{"formula": "trigonal RhCo2Ag intermetallic", "sg": "P3m1", "xc": "r2SCAN+rVV10", "N(E) within ~0.4 eV of EF [states/eV per atom]": 0.779, "DOS spin polarization near EF [%]": -48.07, "highest spin magnetic moment among all atomic sites [Bohr magnetons]": 2.088}
{"formula": "trigonal HfCuSn intermetallic", "sg": "P31m", "case": "Zn atom occupying a Cu lattice site (Zn_Cu), 1 of 9 replaced", "xc": "DFT (r2SCAN)", "N(E) within ~0.4 eV of EF [states/eV per atom]": 0.426}
{"formula": "monoclinic Fe6CoPtNi4 intermetallic", "sg": "Cm", "xc": "DFT (r2SCAN)", "N(E) within ~0.4 eV of EF [states/eV per atom]": 0.740, "DOS spin polarization near EF [%]": -64.15, "highest spin magnetic moment among all atomic sites [Bohr magnetons]": 3.031}
{"formula": "monoclinic V2W3N5 (vanadium tungsten nitride)", "sg": "Cm", "case": "neutral missing vanadium atom (Va_V) (site 1 of 2), periodic cell with 30 atoms", "xc": "DFT-PBEsol", "N(E) within ~0.4 eV of EF [states/eV per atom]": 0.345}
{"formula": "hexagonal MoN (molybdenum nitride)", "sg": "P63/mmc", "case": "neutral missing Mo atom (v_Mo) (site 2 of 2), periodic cell with 32 atoms", "xc": "DFT (LDA)", "N(E) within ~0.4 eV of EF [states/eV per atom]": 0.403}
{"formula": "thiospinel FeRh2S4", "xc": "OFR2", "N(E) within ~0.4 eV of EF [states/eV per atom]": 0.628}
{"formula": "monoclinic Ga6InN4Sb3", "sg": "Cm", "xc": "DFT-PBEsol", "N(E) within ~0.4 eV of EF [states/eV per atom]": 0.235}
{"formula": "Pb7GaSn", "sg": "P312", "xc": "DFT (r2SCAN)", "N(E) within ~0.4 eV of EF [states/eV per atom]": 0.426}
{"formula": "L12 Al3Ti", "sg": "Pm-3m", "case": "Ru atom occupying a Ti lattice site (Ru_Ti), 25% Ru doping", "xc": "GAM", "N(E) within ~0.4 eV of EF [states/eV per atom]": 0.640}
{"formula": "hexagonal MoIr3 intermetallic", "sg": "P63/mmc", "case": "Y atom occupying a Mo lattice site (Y_Mo), 1 of 6 replaced", "xc": "r2SCAN+SOC", "N(E) within ~0.4 eV of EF [states/eV per atom]": 0.531}
{"formula": "La2ZrPd9", "sg": "P4/mmm", "case": "neutral Zr-on-La antisite, 24-atom cell", "xc": "r2SCAN+rVV10", "N(E) within ~0.4 eV of EF [states/eV per atom]": 0.168}
{"formula": "trigonal C5NbSi4", "sg": "P3m1", "case": "neutral missing C atom (v_C) (site 5 of 5), periodic cell with 70 atoms", "xc": "MS1", "N(E) within ~0.4 eV of EF [states/eV per atom]": 0.243}
{"formula": "rhombohedral Ge3Si10Sn", "sg": "R3m", "case": "Sb atom occupying a Ge lattice site (Sb_Ge) (site 2 of 3), 1 of 9 replaced", "xc": "GFN1-xTB (tight binding)", "N(E) within ~0.4 eV of EF [states/eV per atom]": 0.169}
{"formula": "tetragonal TiTa2NbC4 (titanium tantalum niobium carbide)", "sg": "P4/mmm", "case": "neutral Nb antisite on the Ti site (Nb_Ti), periodic cell with 32 atoms", "xc": "DFT (r2SCAN)", "N(E) within ~0.4 eV of EF [states/eV per atom]": 0.312}
{"formula": "TiPtSi", "sg": "P63mc", "xc": "vdW-DF2", "N(E) within ~0.4 eV of EF [states/eV per atom]": 0.543}
{"formula": "θ-NTa", "sg": "P-6m2", "case": "Nb atom occupying a Ta lattice site (Nb_Ta), 25% Nb doping", "xc": "WC", "N(E) within ~0.4 eV of EF [states/eV per atom]": 0.088}
{"formula": "monoclinic MnFe2PtCo2 intermetallic", "sg": "P2/m", "xc": "rMS-RPBEl", "N(E) within ~0.4 eV of EF [states/eV per atom]": 0.619, "DOS spin polarization near EF [%]": -49.19, "highest spin magnetic moment among all atomic sites [Bohr magnetons]": 3.706}
{"formula": "monoclinic FeTi2Si2 (iron titanium silicide)", "sg": "C2/m", "xc": "DFT (r2SCAN)", "remark": "doubtful: the average over energy may be far from the value at the Fermi level itself, and can even change the other way", "N(E) within ~0.4 eV of EF [states/eV per atom]": 0.593}
{"formula": "tetragonal ZrNi5Al4 intermetallic", "sg": "P4/mmm", "xc": "DFT (r2SCAN)", "N(E) within ~0.4 eV of EF [states/eV per atom]": 0.556}
{"formula": "Rh16PbGe11Si4", "sg": "Cm", "xc": "LAK", "N(E) within ~0.4 eV of EF [states/eV per atom]": 0.404}
{"formula": "monoclinic Ba3In2Ge4 (barium indium germanide)", "sg": "C2/m", "case": "Sb atom occupying a Ge lattice site (Sb_Ge) (next to 3 In), 1 of 12 replaced", "xc": "DFT (r2SCAN)", "N(E) within ~0.4 eV of EF [states/eV per atom]": 0.231}
{"formula": "rhombohedral Al2As3Ga4N3", "sg": "R3", "xc": "MS1", "N(E) within ~0.4 eV of EF [states/eV per atom]": 0.128}
{"formula": "Fe2PtPdSi2", "sg": "P4mm", "case": "Zn substituting for Fe, 1 in 8", "xc": "rMS-RPBEl", "N(E) within ~0.4 eV of EF [states/eV per atom]": 0.485, "DOS spin polarization near EF [%]": -52.31, "total magnetization of the cell [Bohr magnetons]": 11.86, "highest spin magnetic moment among all atomic sites [Bohr magnetons]": 2.419}
{"formula": "hexagonal Rh5Pt intermetallic", "sg": "P-62m", "case": "neutral missing Pt atom (v_Pt), periodic cell with 36 atoms", "xc": "r2SCAN+rVV10", "N(E) within ~0.4 eV of EF [states/eV per atom]": 1.652}
{"formula": "YRu2Ga2B", "sg": "P4/mmm", "xc": "OFR2", "N(E) within ~0.4 eV of EF [states/eV per atom]": 0.363}
{"formula": "tetragonal Ni15Sn4Sb (nickel tin antimonide)", "sg": "P4/mmm", "xc": "revTPSS", "remark": "doubtful: the average over energy may be far from the value at the Fermi level itself, and can even change the other way", "N(E) within ~0.4 eV of EF [states/eV per atom]": 0.660}
{"formula": "monoclinic Ir2Co2PtAl5 intermetallic", "sg": "C2/m", "xc": "DFT (r2SCAN)", "N(E) within ~0.4 eV of EF [states/eV per atom]": 0.343}
{"formula": "monoclinic As2BaSb", "sg": "C2/m", "xc": "DFT-PBEsol", "N(E) within ~0.4 eV of EF [states/eV per atom]": 0.183}
{"formula": "HfSnS2Te2", "sg": "P3m1", "case": "neutral Te vacancy (site 2 of 4), 36-atom cell", "xc": "r2SCAN+rVV10", "N(E) within ~0.4 eV of EF [states/eV per atom]": 0.370}
{"formula": "hexagonal LaNi6Si4 (lanthanum nickel silicide)", "sg": "P-6m2", "case": "neutral H interstitial (H_i), periodic cell with 33 atoms", "xc": "DFT (r2SCAN)", "N(E) within ~0.4 eV of EF [states/eV per atom]": 0.529}
{"formula": "tetragonal BaRh2Ge2 (barium rhodium germanide)", "sg": "I4/mmm", "case": "As atom occupying a Ge lattice site (As_Ge), 25% As doping", "xc": "hybrid DFT (HSE06)", "N(E) within ~0.4 eV of EF [states/eV per atom]": 0.291}
{"formula": "tetragonal TaFePt2 intermetallic", "sg": "I4/mmm", "case": "neutral missing Fe atom (v_Fe), periodic cell with 36 atoms", "xc": "DFT (r2SCAN)", "N(E) within ~0.4 eV of EF [states/eV per atom]": 0.476, "DOS spin polarization near EF [%]": -42.37, "total magnetization of the cell [Bohr magnetons]": 20.95, "highest spin magnetic moment among all atomic sites [Bohr magnetons]": 2.899}